DFT results

Within DFT (r2SCAN), Ga on Si's site next to N on Si's site in diamond cubic Si in Fd-3m (charge 0, C3v symmetry, atom: the defect's N, with 3 Si as neighbours) is found to have a single-atom (Einstein) wavenumber (stiffest axis, with all other atoms held) of 558 cm-1, a single-atom (Einstein) wavenumber (middle axis, with all other atoms held) of 553 cm-1 and a single-atom (Einstein) wavenumber (softest axis, with all other atoms held) of 324 cm-1. The O_i-Hf_Si associate in beta-silicon nitride (charge -2, C1 but nearly Cs symmetry, atom: the defect's O, with 1 Si and 1 Hf as neighbours) was studied in HSE06 at r2SCAN's lattice, where its single-atom (Einstein) wavenumber (stiffest axis, with all other atoms held) equals 828 cm-1. C_i in 4H-silicon carbide (4H polytype, charge -1, Cs symmetry, atom: the defect's C, with 1 C and 3 Si as neighbours) was studied in DFT (r2SCAN), where its single-atom (Einstein) wavenumber (stiffest axis, with all other atoms held) equals 964 cm-1, its single-atom (Einstein) wavenumber (middle axis, with all other atoms held) equals 928 cm-1 and its single-atom (Einstein) wavenumber (softest axis, with all other atoms held) equals 575 cm-1. Within DFT (r2SCAN), the Ta_Hf-C_O associate in monoclinic hafnium oxide (charge -2, at a 4-fold site of O, C1 symmetry, atom: the defect's C, with 1 Ta, 3 Hf and 2 O as neighbours) is found to have a single-atom (Einstein) wavenumber (stiffest axis, with all other atoms held) of 792 cm-1, a single-atom (Einstein) wavenumber (middle axis, with all other atoms held) of 647 cm-1 and a single-atom (Einstein) wavenumber (softest axis, with all other atoms held) of 575 cm-1.